DFT results

At the r2SCAN+SOC level, rhombohedral intermetallic MoCu₅ (R3̄c, No. 167) shows an electronic DOS in a window of about ±0.4 eV centered on the Fermi energy of 0.738 states/eV per atom.
At the MVS level, trigonal palladium silicide (Pd₂Si) (P31m, No. 157) shows an electronic DOS in a window of about ±0.4 eV centered on the Fermi energy of 0.202 states/eV per atom.
At the WC level, trigonal tantalum molybdenum carbide (TaMoC₂) (P3, No. 143) shows an electronic DOS in a window of about ±0.4 eV centered on the Fermi energy of 0.320 states/eV per atom.
At the HSE06 level, Pt substituting for Ir (next to 8 Ir and 4 Ni) in Ir3Ni4 (I4/mmm) (1 in 15) shows an electronic DOS in a window of about ±0.4 eV centered on the Fermi energy of 0.780 states/eV per atom.
According to PBEsol, Pd substituting for Ni (next to 4 Co and 8 Ni) in CoNi6Cu (P4/mmm) (1 in 24) has an electronic DOS in a window of about ±0.4 eV centered on the Fermi energy of 1.267 states/eV per atom, a degree of spin polarisation around EF of -62.25 %, a net spin magnetisation per cell of 20.84 μ_B and a maximum local spin moment of 1.790 μ_B.
According to r2SCAN, rhombohedral scandium tin arsenide (Sc₂SnAs) (R3̄m, No. 166) has an electronic DOS in a window of about ±0.4 eV centered on the Fermi energy of 0.355 states/eV per atom.
At the LDA level, Fe at the Pd position (Fe_Pd) (next to 3 Au, 5 Mg and 4 Pd) in triclinic intermetallic Mg₄Pd₅Au₄ (P1̄, No. 2) (1 of 10 replaced) shows an electronic DOS in a window of about ±0.4 eV centered on the Fermi energy of 0.437 states/eV per atom, a degree of spin polarisation around EF of -24.76 %, a net spin magnetisation per cell of 3.199 μ_B and a maximum local spin moment of 2.983 μ_B.
At the r2SCAN level, Cd substituting for Au in AuAg (P-6m2) (12.5% Cd) shows an electronic DOS in a window of about ±0.4 eV centered on the Fermi energy of 0.261 states/eV per atom.
At the PBEsol level, Sb at the Nb position (Sb_Nb) (site 4 of 4) in trigonal zirconium tantalum niobium nitride (ZrTaNb₄N₆) (P3m1, No. 156) (1 of 16 replaced) shows an electronic DOS in a window of about ±0.4 eV centered on the Fermi energy of 0.285 states/eV per atom.
At the HSE06 level, orthorhombic intermetallic Ru₂CoPtAl₄ (Cmmm, No. 65) shows an electronic DOS in a window of about ±0.4 eV centered on the Fermi energy of 0.240 states/eV per atom, a degree of spin polarisation around EF of -3.28 % and a maximum local spin moment of 1.407 μ_B.
According to r2SCAN, a neutral Ti-on-Nb antisite in Ti2Nb2C3 (P-1) (28-atom cell) has an electronic DOS in a window of about ±0.4 eV centered on the Fermi energy of 0.379 states/eV per atom.
At the PBEsol level, a neutral Sn vacancy in Sr4Sn2Bi5 (P-1) (33-atom cell) shows an electronic DOS in a window of about ±0.4 eV centered on the Fermi energy of 0.471 states/eV per atom.
According to PBEsol, a neutral missing Si atom (v_Si) in tetragonal hafnium nickel silicide (Hf₄NiSi) (I422, No. 97) (24 atoms per supercell) has an electronic DOS in a window of about ±0.4 eV centered on the Fermi energy of 1.099 states/eV per atom.
At the HISS level, a neutral Nb-on-Ti antisite in Ti2NbSi2 (P4/mbm) (30-atom cell) shows an electronic DOS in a window of about ±0.4 eV centered on the Fermi energy of 0.313 states/eV per atom.
At the HSE06 level, a neutral missing Si atom (v_Si) in tetragonal nickel silicide (Ni₃Si) (I4/mmm, No. 139) (32 atoms per supercell) shows an electronic DOS in a window of about ±0.4 eV centered on the Fermi energy of 0.525 states/eV per atom.
According to r2SCAN, Ni at the Pt position (Ni_Pt) in rhombohedral intermetallic Sr₂PtPd₃ (R3̄m, No. 166) (1 of 4 replaced) has an electronic DOS in a window of about ±0.4 eV centered on the Fermi energy of 0.447 states/eV per atom.
At the HISS level, Ti5Si4 (P41212) shows an electronic DOS in a window of about ±0.4 eV centered on the Fermi energy of 0.408 states/eV per atom.
At the MS1 level, a neutral Hf vacancy (next to 6 N) in Hf8C3N3S2 (P-3m1) (48-atom cell) shows an electronic DOS in a window of about ±0.4 eV centered on the Fermi energy of 0.239 states/eV per atom.
According to PBEsol, rhombohedral intermetallic Sr₃LaNi₈ (R3m, No. 160) has an electronic DOS in a window of about ±0.4 eV centered on the Fermi energy of 0.749 states/eV per atom.
According to PBEsol, orthorhombic intermetallic La₃Ru (Pnma, No. 62) has an electronic DOS in a window of about ±0.4 eV centered on the Fermi energy of 1.139 states/eV per atom.
According to BLYP, MgY3Pd2CuAl2 (Amm2) has an electronic DOS in a window of about ±0.4 eV centered on the Fermi energy of 0.644 states/eV per atom.
According to AM05, Cs at the Ba position (Cs_Ba) in tetragonal intermetallic Ba₂SrAu (P4/mmm, No. 123) (1 of 16 replaced) has an electronic DOS in a window of about ±0.4 eV centered on the Fermi energy of 1.067 states/eV per atom.
At the r2SCAN+rVV10 level, Nb at the Zr position (Nb_Zr) in cubic intermetallic ZrPdNiSn (F4̄3m, No. 216) (1 of 8 replaced) shows an electronic DOS in a window of about ±0.4 eV centered on the Fermi energy of 0.461 states/eV per atom.
According to optB86b-vdW, a neutral Hf vacancy in HfNi7As2 (I4/mmm) (50-atom cell) has an electronic DOS in a window of about ±0.4 eV centered on the Fermi energy of 0.531 states/eV per atom.
According to optPBE-vdW, a neutral missing O atom (v_O) in cubic calcium copper oxide (CaCu₃O₄) (Pm3̄n, No. 223) (32 atoms per supercell) has an electronic DOS in a window of about ±0.4 eV centered on the Fermi energy of 0.393 states/eV per atom.
According to r2SCAN+rVV10, hexagonal iridium boride (IrB) (P6₃/mmc, No. 194) has an electronic DOS in a window of about ±0.4 eV centered on the Fermi energy of 0.138 states/eV per atom.
At the TM level, a neutral missing Zn atom (v_Zn) in trigonal intermetallic Hf₃Co₂Zn₃ (P31m, No. 157) (24 atoms per supercell) shows an electronic DOS in a window of about ±0.4 eV centered on the Fermi energy of 0.687 states/eV per atom.
At the LDA level, Pd at the Pt position (Pd_Pt) in tetragonal intermetallic RhCo₆Pt (P4/mmm, No. 123) (1 of 4 replaced) shows an electronic DOS in a window of about ±0.4 eV centered on the Fermi energy of 1.440 states/eV per atom, a degree of spin polarisation around EF of -29.59 %, a net spin magnetisation per cell of 41.44 μ_B and a maximum local spin moment of 1.662 μ_B.
According to LDA, Re at the Mo position (Re_Mo) (next to 2 Mo and 6 V) in rhombohedral intermetallic V₃Mo₄ (R3̄, No. 148) (1 of 16 replaced) has an electronic DOS in a window of about ±0.4 eV centered on the Fermi energy of 0.698 states/eV per atom.
At the HSE06 level, Ta at the Y position (Ta_Y) in AlB2-type YB₂ (P6/mmm, No. 191) (1 of 8 replaced) shows an electronic DOS in a window of about ±0.4 eV centered on the Fermi energy of 0.191 states/eV per atom.
At the HSE06 level, Nb at the Ta position (Nb_Ta) in orthorhombic intermetallic Ta₂RuCo₅ (Cmmm, No. 65) (1 of 8 replaced) shows an electronic DOS in a window of about ±0.4 eV centered on the Fermi energy of 0.329 states/eV per atom.
According to SOGGA11, orthorhombic intermetallic AuGa (Pnma, No. 62) has an electronic DOS in a window of about ±0.4 eV centered on the Fermi energy of 0.261 states/eV per atom.